Ge$_4$Mo$_3$Si$_4$Ta in Pm, Al replacing Si (AlSi) (next to 3 Ge, 3 Mo, 2 Si and 2 Ta), 1 in 8
functional: r2SCAN
electronic DOS in a window of about ±0.4 eV centered on the Fermi energy: 0.287 states/eV per atom

C14 Laves phase Ag$_2$K, Hf replacing K (HfK), 1 in 12
functional: HSE06
electronic DOS in a window of about ±0.4 eV centered on the Fermi energy: 0.331 states/eV per atom

Ca$_2$Li$_4$MgN$_6$Si$_2$ in C2/m, Pb replacing Li (PbLi), 1 in 12
functional: HSE06
unit cell dimension a: 6.306 Å
b-axis length: 9.760 Å
unit-cell edge length c: 5.688 Å
mean dopant–neighbour distance over the 7 closest atoms: 2.618 Å
change in average atomic volume: 8.370 %

AgBaBiSr in F$\bar{4}$3m, (110) surface plane, 5.7 Å film
functional: r2SCAN
IP: 2.8 eV

AuTi$_2$ in I4/mmm, (001) surface plane, 16.7 Å film
functional: HSE06
calculated bandgap energy: 0.0 eV

Ag$_3$Au$_{12}$Ti in P4/mmm, neutral Ti on the Ag site (TiAg) (site 1 of 2), 32-atom cell, from the pure elements
functional: PBEsol
E$_{form}$: -0.6 eV

2H-Se$_2$W, C replacing Se (CSe), 1 in 16
functional: HSE06+D3(BJ)
remark: doubtful: it includes the strain energy of another functional's geometry
substitution energy E$_{sub}$: 3.7 eV

As$_4$Ca$_2$MnNi$_3$ in C222, P replacing As (PAs) (site 1 of 3), 1 in 12
functional: optPBE-vdW
remark: doubtful: it includes the strain energy of another functional's geometry
substitution energy E$_{sub}$: -0.4 eV

GeNi$_2$Pt$_2$Si in P4mm, Pd replacing Ni (PdNi), 1 in 8
functional: PBEsol
substitution energy E$_{sub}$: 0.2 eV

Hf$_5$In$_3$ in Cmmm, neutral In-site vacancy (VIn) (next to 8 Hf and 4 In), 32-atom cell
functional: r2SCAN
electronic DOS in a window of about ±0.4 eV centered on the Fermi energy: 0.767 states/eV per atom

Ag$_3$CaSr$_2$ in P$\bar{3}$m1, (10$\bar{1}$0) surface plane, 4.6 Å film
functional: r2SCAN
work function φ: 2.5 eV

Cu$_7$Ni$_2$ in P$\bar{3}$1m, neutral Ni on the Cu site (NiCu) (next to 6 Cu and 6 Ni), 27-atom cell
functional: r2SCAN+rVV10
electronic DOS in a window of about ±0.4 eV centered on the Fermi energy: 0.576 states/eV per atom

AlSc$_2$Y in P4/mmm, La replacing Y (LaY), 1 in 8
functional: r2SCAN+SOC
electronic DOS in a window of about ±0.4 eV centered on the Fermi energy: 1.172 states/eV per atom

SnSi3 in P1, neutral Si vacancy (site 5 of 6), 32-atom cell, Si-rich
functional: r2SCAN
E$_{form}$: 2.5 eV

RhCu4Al5 in P4/m, (110) surface, 4.6 Å film
functional: HISS
calculated bandgap energy: 0.0 eV

I$_2$S$_2$Zr, Te replacing S (TeS) (site 2 of 2) in a sheet, 1 in 12
functional: HISS
CBM depth below vacuum: 4.3 eV

YHBrI, neutral Y vacancy in a sheet, 36-atom cell
functional: r2SCAN+rVV10
remark: doubtful
CBM depth below vacuum: 5.2 eV

AgGa$_2$LiS$_4$ in I$\bar{4}$
functional: r2SCAN
unit cell dimension a: 5.665 Å
unit-cell edge length c: 10.34 Å

MnTaV in Imma, neutral vanadium on the Ta site, 36-atom cell
functional: r2SCAN+rVV10
remark: doubtful
spin polarization ratio near the Fermi energy: 21.69 %
net magnetic moment of the simulation cell (spin only): 9.462 μB
highest spin moment of any atom: 1.775 μB

SrMo2Si2C in P4/mmm, neutral Si vacancy, 24-atom cell
functional: PBEsol
electronic DOS in a window of about ±0.4 eV centered on the Fermi energy: 0.495 states/eV per atom

Ba5In2Sn in Fmmm, Sb substituting for Sn, 1 in 4
functional: r2SCAN+SOC
electronic DOS in a window of about ±0.4 eV centered on the Fermi energy: 0.942 states/eV per atom

Si$_2$Ti in P3$_2$12, Nb replacing Ti (NbTi), 1 in 9
functional: r2SCAN
electronic DOS in a window of about ±0.4 eV centered on the Fermi energy: 0.360 states/eV per atom

Al$_4$As$_2$InSb$_3$ in Cm, (010) surface plane, 8.5 Å film
functional: PBEsol
CBM depth below vacuum: 4.2 eV

AlHfPt in P$\bar{6}$2m
functional: PBEsol
electronic DOS in a window of about ±0.4 eV centered on the Fermi energy: 0.360 states/eV per atom